First-principles data

formula & space group & case & functional & remark & result \\
\hline
ScSb3Se4Te2 & Cm & - & r2SCAN+rVV10 & - & hole conductivity effective mass (directional harmonic mean) 0.622 m₀ \\
trigonal Be3Cd3SeTe5 & P3m1 & - & GGA-PBEsol & without LO-TO splitting & highest optical phonon frequency at Γ 508 1/cm \\
rhombohedral SSn5Te4 & R-3m & -1% biaxial strain in the (10-10) plane & r²SCAN & - & strain perpendicular to the (10-10) plane 0.863 % \\
tetragonal Pd8W & I4/mmm & on the lattice of WRu8 & r²SCAN & - & c33 380.6 GPa; c44 145.4 GPa; ν_VRH 0.352; polycrystalline longitudinal sound velocity 5.598 km s⁻¹; vt (polycrystal) 2.674 km s⁻¹; Debye temperature from elastic constants 373.1 K \\
alpha-O & C2/m & at 1.5 GPa & mTASK & - & computed band gap 3.6 eV \\
KBa2O6I & R-3 & +0.8% uniaxial strain along [11-20] & r²SCAN & - & electron band mass 0.62 m₀ \\
monoclinic NbS2SeSnTe & Cm & - & r2SCAN+rVV10 & - & a-axis length 12.64 Å; b-axis lattice constant 7.349 Å; cell length c 9.093 Å; ρ 5.131 g/cm³; average nearest-neighbor distance 2.548 Å; β (conventional cell) 132.3 deg \\
orthorhombic Co6CuTi5 & Immm & - & MACE-MPA-0 (machine-learned potential) & - & E_form -0.4 eV per atom \\